Simulation summary

Formula & Space group & Functional & Result \\
\hline
trigonal ordered Hf$_{0.2}$Ti$_{0.8}$Te$_{2}$ & P-3m1, #164 & r2SCAN+rVV10 & median-to-maximum ratio of the plasma frequencies along the three principal axes 1; solar absorptivity of a planar surface 56 %; luminous transmittance in daylight (10 nm film) 46 %; plasmonic figure of merit −ε′/ε″ at 633 nm 0.00; optical reflectance for 633 nm light 37 %; reflectance contrast between polarisations at 633 nm 7 points \\
beta-Y$_{2}$Si$_{2}$O$_{7}$ & - & PBE0 & static dielectric constant ε$_{0}$ 8.5 \\
Cs10Mo6N15 & R-3c & Boltzmann equation in r2SCAN & coherence fraction κ$_{C}$/(κ$_{P}$ + κ$_{C}$) at 300 K from r2SCAN BTE calculations 42.18 %; mean relative phonon linewidth at 300 K (r2SCAN) 4.2 % \\
Y3HgC & Imma & r2SCAN & average volume per atom 23.3 Å3/atom \\
monoclinic NdSBr & P2$_{1}$/c, #14 & r2SCAN+rVV10 & max. AOFM for longitudinal acoustic waves 37.95 10⁻¹⁵ s³/kg; Brillouin figure (n⁷p²/ρv)_max 832.2 10⁻⁹ m² s/kg; pressure derivative of the average refractive index (dn/dP) 19.67 10⁻³ per GPa; maximum stress-optic coefficient 23.3 per TPa \\
monoclinic Cr$_{2}$F$_{5}$ & C2/c, #15 & r2SCAN+U+rVV10 & theoretical band gap 1.17 eV \\
HgZn2Se3 & Cc & HSE06 & theoretical smallest direct gap 1.39 eV \\
orthorhombic CdSiAsP & I2$_{1}$2$_{1}$2$_{1}$, #24 & r2SCAN & r2SCAN electronic dielectric constant 10.41 \\